monoclinic La5Pd5Zn2 (space group C2/m, no. 12), point defect Pd_Zn⁰, pure-element reservoirs, 36-atom supercell | DFT-PBEsol | E_form: -0.61 eV
monoclinic AuTeSe (space group P2/c, no. 13), point defect V_Au⁰ (4-fold site), pure-element reservoirs, 24-atom supercell | DFT-r2SCAN | E_form: 1.07 eV
triclinic In2CrMnO6 (space group P1, no. 1), point defect V_O⁰ (site 2 of 6), pure-element reservoirs, 30-atom supercell | r²SCAN+rVV10 | E_form: 4.54 eV
monoclinic TiNi3Si4 (space group Pm, no. 6), point defect Ti_i⁰, pure-element reservoirs, 32-atom supercell | DFT-PBEsol (remark: doubtful: a label or description may not fit the structure that was computed) | E_form: -0.67 eV
Ca2MnBr6, neutral Ca vacancy in a sheet, 27-atom cell, from the pure elements | DFT-r2SCAN | E_form: 7.54 eV
tetragonal ordered Ge0.5Si0.5O2 (space group P-42_1m, no. 113), point defect V_Ge⁰, pure-element reservoirs, 24-atom supercell | DFT-r2SCAN | E_form: 11.59 eV
orthorhombic ordered Mg0.5Cd0.5O (space group Pmmn, no. 59), point defect V_O⁰ (next to 2 Cd and 4 Mg), pure-element reservoirs, 32-atom supercell | r²SCAN+D3(BJ) (remark: doubtful: it includes the strain energy of another functional's geometry) | E_form: 4.90 eV
FeNi2 (space group P-62m), neutral Fe vacancy (site 1 of 2), 27-atom cell, Fe-rich | DFT-PBEsol | E_form: 1.58 eV
rhombohedral Pt4PdS8 (space group R-3m, no. 166), point defect V_Pt⁰ (site 2 of 2), pure-element reservoirs, 26-atom supercell | PET-OMAD-S (machine-learned potential) | E_form: 1.03 eV
monoclinic copper diphosphide (CuP2) (space group P2_1/c, no. 14), point defect H_i⁰, Cu-rich case, periodic cell with 24 atoms | DFT-PBEsol | E_form: 1.23 eV
hexagonal Mg14NbCu (space group P-6m2, no. 187), point defect H_i⁰, pure-element reservoirs, 48-atom supercell | DFT-HSE06 (remark: doubtful: it includes the strain energy of another functional's geometry) | E_form: -0.31 eV
monoclinic AgTl3Te2 (space group P2_1/c, no. 14), point defect Tl_Ag⁰, pure-element reservoirs, 24-atom supercell | PET-OMAD-S (machine-learned potential) | E_form: 0.23 eV